{"compound": "matlockite-type bismuthyl chloride", "experimental value": "formation enthalpy = -366.9 kJ/mol (298.15 K)", "method": "MACE-MPA-0 (machine-learned potential)", "remark": "doubtful: it includes the strain energy of another functional's geometry", "energy of formation [eV/atom]": -1.41}
{"compound": "tetragonal Mg2La3Ag", "space_group": "P4/mmm, No. 123", "method": "r2SCAN+SOC", "remark": "doubtful: it includes the strain energy of another functional's geometry", "energy of formation [eV/atom]": -0.17}
{"compound": "cubic FeSeS", "space_group": "P2_13, No. 198", "method": "PET-OMat-S (machine-learned potential)", "energy of formation [eV/atom]": -0.41}
{"compound": "orthorhombic La2YRhPd2Sn3", "space_group": "Amm2, No. 38", "method": "PBEsol", "energy of formation [eV/atom]": -0.96}
{"compound": "Bi2Ge2O7", "space_group": "C2/m", "method": "revTPSS", "remark": "doubtful: it includes the strain energy of another functional's geometry", "energy of formation [eV/atom]": -1.44}
{"compound": "KBr3", "space_group": "R-3m", "method": "r²SCAN", "energy of formation [eV/atom]": -1.12}
{"compound": "CsAlTe2", "space_group": "C2/c", "method": "PET-MAD-S 1.6 (machine-learned potential)", "energy of formation [eV/atom]": -1.03}
{"compound": "tetragonal EuRu2As2", "space_group": "I4/mmm, No. 139", "method": "HSE06", "remark": "doubtful: it includes the strain energy of another functional's geometry", "energy of formation [eV/atom]": -0.84}
{"compound": "Ti3VC2N2", "space_group": "C2/m", "method": "PET-OMat-S (machine-learned potential)", "energy of formation [eV/atom]": -1.19}
{"compound": "Li2MgSnS4", "space_group": "Pc", "method": "r²SCAN", "energy of formation [eV/atom]": -1.24}
{"compound": "Sc2BiO2", "space_group": "I4/mmm", "method": "r2SCAN+D3(BJ)-ATM", "energy of formation [eV/atom]": -2.82}
{"compound": "orthorhombic dibarium silicate", "space_group": "Pnma, No. 62", "experimental value": "formation enthalpy = -549.03 kcal/mol (298 K)", "method": "MACE-MPA-0+D3(BJ) (machine-learned potential)", "energy of formation [eV/atom]": -3.22}